Simulation summary

1. ScPtP [F-43m]: WC Hill-averaged shear modulus G$_{H}$ 47.22 GPa, VRH-averaged elastic modulus E 127.3 GPa, single-crystal elastic constant C11 182.2 GPa, single-crystal elastic constant C12 117.9 GPa, single-crystal elastic constant C44 61.13 GPa
2. Hg4SeTe3 [Pm]: GGA-PBEsol Hill-averaged shear modulus G$_{H}$ 13.24 GPa, VRH-averaged elastic modulus E 36.04 GPa, ν$_{VRH}$ 0.361, longitudinal sound velocity v$_{l}$ (polycrystalline) 2.770 km s⁻¹, isotropic aggregate V$_{S}$ 1.292 km s⁻¹, Debye temperature Θ$_{D}$ from the average sound velocity 134.9 K
3. rhombohedral Sr$_{2}$AuP [#166]: PBEsol+D3 (remark: doubtful: it relaxed to a cell whose proportions differ from the given one's by over 8%) Hill-averaged shear modulus G$_{H}$ 14.66 GPa, VRH-averaged elastic modulus E 37.36 GPa, single-crystal elastic constant C11 76.20 GPa, single-crystal elastic constant C12 20.81 GPa, single-crystal elastic constant C13 34.17 GPa
4. orthorhombic Mo$_{2}$IrRh [#65]: PET-OMat-S (machine-learned potential) Hill-averaged shear modulus G$_{H}$ 149.9 GPa, VRH-averaged elastic modulus E 381.3 GPa, ν$_{VRH}$ 0.272, longitudinal sound velocity v$_{l}$ (polycrystalline) 5.927 km s⁻¹, isotropic aggregate V$_{S}$ 3.319 km s⁻¹, Debye temperature Θ$_{D}$ from the average sound velocity 447.4 K
5. orthorhombic Ca$_{2}$AgMg [#38]: SevenNet-l3i5 (machine-learned potential) Hill-averaged shear modulus G$_{H}$ 8.97 GPa, VRH-averaged elastic modulus E 24.38 GPa, ν$_{VRH}$ 0.359, longitudinal sound velocity v$_{l}$ (polycrystalline) 3.705 km s⁻¹, isotropic aggregate V$_{S}$ 1.738 km s⁻¹, Debye temperature Θ$_{D}$ from the average sound velocity 188.1 K
6. trigonal In$_{6}$PAs$_{4}$Sb [#156]: GGA-PBEsol Hill-averaged shear modulus G$_{H}$ 24.55 GPa, VRH-averaged elastic modulus E 63.98 GPa, single-crystal elastic constant C11 88.29 GPa, single-crystal elastic constant C12 41.18 GPa, single-crystal elastic constant C13 30.31 GPa, single-crystal elastic constant C33 106.7 GPa
7. BaAl2SiSe6 [P1]: GGA-PBEsol Hill-averaged shear modulus G$_{H}$ 15.37 GPa, VRH-averaged elastic modulus E 39.53 GPa, ω$_{max}$(Γ) of the simulation cell 431.8 cm^-1, ν$_{VRH}$ 0.286, longitudinal sound velocity v$_{l}$ (polycrystalline) 3.388 km s⁻¹, isotropic aggregate V$_{S}$ 1.853 km s⁻¹
8. trigonal HgCd$_{3}$S$_{2}$Te$_{2}$ [#156]: Stillinger-Weber (force field) Hill-averaged shear modulus G$_{H}$ 23.58 GPa, VRH-averaged elastic modulus E 60.87 GPa, single-crystal elastic constant C11 76.18 GPa, single-crystal elastic constant C12 31.48 GPa, single-crystal elastic constant C13 32.35 GPa, single-crystal elastic constant C33 92.92 GPa